zirconium titanium niobium nitride (Zr3TiNb3N8) [R-3m, #166]; r²SCAN; ε_2^inter(3 eV) 6.2; ε_2^inter(5 eV) 5.8
BaFrPS4 [Pnma, #62]; r2SCAN+rVV10; V_zz at the P nucleus -0.163 ×10²¹ V/m²; (V_xx − V_yy)/V_zz at the P site 0.57
cerium tantalum sulfide (Ce2TaS6) [P2_1/c, #14]; r²SCAN; average volume per atom 22.4 Å³/atom
lanthanum actinium nickel antimonide (LaAcNi2Sb2) [P-3m1, #164]; r²SCAN; mean energy of the filled actinium 5f states measured from the Fermi level -2.81 eV; number of electrons in occupied 3d states per Ni atom 9.0; mean energy of the filled nickel 3d states measured from the Fermi level -1.49 eV; number of electrons in occupied 5s states per Sb atom 1.4; mean energy of the filled antimony 5s states measured from the Fermi level -9.75 eV; number of electrons in occupied 5p states per Sb atom 3.7
intermetallic Sr2Mg2Ni15 [R-3m, #166]; r²SCAN; average volume per atom 13.3 Å³/atom
lanthanum zinc germanide (La2Zn5Ge) [Cmcm, #63]; r²SCAN; elastic constant C11 142 GPa; elastic constant C12 43.2 GPa; elastic constant C13 47.7 GPa; elastic constant C22 136 GPa; elastic constant C23 31.4 GPa; elastic constant C33 155 GPa
intermetallic ZrCoPdAl [F-43m, #216]; r²SCAN; formation energy per atom -0.65 eV per atom
HfAuIn [I4/mmm]; r²SCAN; magnitude of the In quadrupole coupling constant 299 MHz; highest pure quadrupole resonance frequency of indium 49.9 MHz
intermetallic LaSc2MgAu4 [R-3m, #166]; r²SCAN; average Bader volume per La atom 22.7 Å3; average Bader volume per Sc atom 11.5 Å3; average Bader volume per Mg atom 5.8 Å3; average Bader volume per Au atom 29.9 Å3
intermetallic NiPd4Cu [P4/mmm, #123]; r²SCAN; free-carrier plasma energy without interband screening 6.19 eV; minimum Drude plasma frequency over polarization directions 5.58 eV; ħω of the lowest plasmon 7.80 eV; plasmonic FOM (−Re ε/Im ε) at 633 nm 0.83; solar absorptivity of the opaque material 27 %; T_vis of a 10 nm film 25 %
CuIrO4 [I41md]; r²SCAN; elastic constant C11 416 GPa; elastic constant C12 44.4 GPa; elastic constant C13 164 GPa; elastic constant C33 402 GPa; elastic constant C44 94.9 GPa; elastic constant C66 24.4 GPa
scheelite-type O4RbTc; r²SCAN; energy above the ground-state hull 0.0 meV atom⁻¹; cohesive energy E_c 4.91 eV per atom; ρ 3.67 g/cm³
C4H6CuN3 [I-42d, #122]; r2SCAN+rVV10; distance between the nearest carbon and hydrogen atoms 1.09 Å; distance between the nearest carbon and nitrogen atoms 1.33 Å; distance between the nearest copper and nitrogen atoms 1.91 Å
MnO4Se [Cmcm, #63]; r2SCAN+U; formation energy per atom -1.31 eV per atom
NaNiO6WY [P2_1, #4]; r2SCAN+U; ratio of bulk to shear moduli (K/G) 2.08; longitudinal sound velocity v_L 6.11 km s⁻¹; S-wave velocity V_S 3.30 km s⁻¹; Debye velocity 3.69 km s⁻¹; Θ_D 489 K; minimal lattice thermal conductivity (k_min) 1.4 W/m-K
ScRuB2 [Pnma]; r²SCAN; V_zz at the Sc nucleus 1.44 ×10²¹ V/m²; (V_xx − V_yy)/V_zz at the Sc site 0.87; magnitude of the Sc quadrupole coupling constant 7.65 MHz; highest pure quadrupole resonance frequency of scandium 1.50 MHz; V_zz at the Ru nucleus 5.94 ×10²¹ V/m²; (V_xx − V_yy)/V_zz at the Ru site 0.68
protactinium iridium sulfide (PaIrS4) [Cccm, #66]; r²SCAN; m_e* 1.30 m0
radium technetium oxide (RaTc2O8) [C2/m, #12]; r²SCAN; average volume per atom 17.1 Å³/atom
Na3In3SnO8 [R-3m]; r²SCAN; average Bader volume per Na atom 8.3 Å3; average Bader volume per In atom 12.1 Å3; average Bader volume per Sn atom 10.0 Å3; average Bader volume per O atom 15.7 Å3
C7H5CaNO5 [P2_1/c, #14]; r2SCAN+rVV10; electron effective mass along [010] 7.5 m0; effective electron mass at 11° to the ab-plane normal 13 m0; m_e* (11° from [100]) 35 m0
In2TaNb2S6 [R32]; r2SCAN+rVV10; V_zz at the S nucleus 1.88 ×10²¹ V/m²; (V_xx − V_yy)/V_zz at the S site 0.79; magnitude of the S quadrupole coupling constant 3.15 MHz; highest pure quadrupole resonance frequency of sulfur 1.73 MHz
strontium yttrium scandium sulfide (Sr3Y3ScS8) [R-3m, #166]; r²SCAN; reflectivity for light of wavelength 450 nm 13 %; reflectivity for light of wavelength 550 nm 10 %; reflectivity for light of wavelength 633 nm 6 %; reflectivity for light of wavelength 650 nm 6 %
cesium lanthanum promethium selenide (Cs4LaPm3Se8) [R-3m, #166]; r2SCAN+rVV10; m_e* 0.54 m0
C15H9ClN4O [P-1]; r2SCAN + SOC; VB spin splitting 0.00 meV; valence-band spin-splitting coefficient α 0.00 eV Å; conduction-band spin splitting 0.00 meV; spin-splitting coefficient α for conduction electrons 0.00 eV Å